DFT results

Ga-site W with added H close to the a-Al$_{2}$O$_{3}$/a-InGaZnO$_{4}$ interface, depth in a-InGaZnO$_{4}$ = 2.4 Å, relative to interface 1 / HISS (remark: one site in one model; shallow levels aren't counted) / stable charge across the gap of amorphous InGaZnO4: 4 e
amorphous InGaZnO4 (cooled at 3 K/ps), O atom (bonded to 1 In and 3 Zn; 2.88 Å from the defect) at an O vacancy holding one H (charge +1; as H on metal; the missing O was bonded to 3 Ga; nearest metals Ga at 1.6 Å, Ga at 2.1 Å, Ga at 2.7 Å, Ga at 2.8 Å and In at 3.3 Å) / HSE06 on r²SCAN geometries (remark: such values missed their lab check; a learned potential made the glass; includes a lasting rearrangement of the glass) / quadrupole coupling C_Q of ¹⁷O: 1.76 MHz
a-Si$_{3}$N$_{4}$ surface bearing 4.3 NH$_{2}$ groups and 4.3 NH groups per nm², reaction RuCpEt(CO)2 → Ru(C5H5)Et(CO)* + CO (RuCpEt(CO)2 = dicarbonyl(cyclopentadienyl)(ethyl)ruthenium) at a full inhibitor layer of acetic acid (bound by AcOH + NH2* → C2H3O2* + NH3; 4.3 per nm²), less one molecule per cell,, surface cell area 1.16 nm² / r²SCAN+rVV10 (remark: not checked against measurements; its edge-sharing tetrahedra may be unusually reactive; one patch of a glass that a learned potential made; the slab has a lower form) / reaction energy (from the separated reactants to the adsorbed products): 1.07 eV
HfO$_{2}$ in the tetragonal P42/nmc phase, coherent with the (101) plane of the polar phase at +1% biaxial strain, in its own most stable orientation / r²SCAN (remark: the same calculation in r2SCAN+rVV10 missed its lab check) / energy relative to the polar Pca21 film: 76.9 meV per formula unit
breaking of the silicon-silicon bond in Si(SiH$_{3}$)$_{2}$F-SiH$_{3}$ (a molecular model of silicon) by HF under aqueous conditions, with 3 extra explicit water molecules and 1 M etchant, via an associative route / PBE0-D3(BJ)/SMD//B3LYP-D4 (remark: this method missed its lab check; in ωB97M-V/SMD it lies below a neighboring minimum, so is no barrier from that side) / Gibbs energy of the first transition state relative to the separated reactants (Si-F forms and H transfer, 25 °C): 36.3 kJ/mol
alpha-quartz SiO2 (space group P3221), F on O's site next to Sn on Si's site, charge 0, spin 1/2, about C1 symmetry, nucleus: O with 2 Si at 1.62 to 1.63 Å, 3.15 Å from the atom with the most spin / r²SCAN on HSE06 geometries / quadrupole coupling eQVzz/h of ¹⁷O: -5.11 MHz / net spin on the atom (in its Voronoi cell): 0.039 electrons
[MnF$_{2}$(H$_{2}$O)$_{4}$]+ + F- = [MnF$_{3}$(H$_{2}$O)$_{3}$] + H$_{2}$O (aqueous) / r²SCAN-D4/SMD//B3LYP-D4 with no outer waters (remark: the same calculation in ωB97M-V/SMD missed its lab check; the method's mean absolute error on like measurements is 8.8 log units) / log10 of the binding constant at 25 °C: 19.1
unimolecular decomposition of ReO$_{2}$F(g) to ReOF(g) and O(g) / PBE0-D3(BJ)//ωB97X-D3(BJ) (remark: not checked against measurements) / bond dissociation energy at 0 K: 6.76 eV